r2SCAN+D4 run on C12H12S4 (P2_1/c) finished: effective mass of electrons = 2.91 mₑ
LDA run on C4Cl6 (R-3m), at 4.5 GPa (remark: doubtful) finished: effective mass of electrons = 1.07 mₑ